Simulation summary

PET-OMat-S (machine-learned potential) run on HgSb2Te2Cl2 [C2/m] finished: lowest optical phonon at the zone centre (negative if imaginary) = 17.46 cm⁻¹
PBEsol run on Ca4Bi6O13 [Amm2], at 10 GPa finished: lowest optical phonon at the zone centre (negative if imaginary) = 56.48 cm⁻¹